Computed values

Formula; Space group; Functional; G_VRH [GPa]; Hill-averaged Young's modulus [GPa]; Second-order elastic constant C11 [GPa]; Second-order elastic constant C12 [GPa]; Second-order elastic constant C44 [GPa]; ν (Hill average)
Zr3NbN4; Pm-3m; SevenNet-l3i5 (machine-learned potential); 113.8; 296.7; 482.8; 136.8; 85.43; 0.304